Calculated properties

We ran r2SCAN on CsSc8Al2N3Te2 in P4/mmm, no. 123 and found that its surface energy of the lowest termination of the easiest face is 0.25 J/m² and its work function of the lowest termination of the easiest face is 0.79 eV.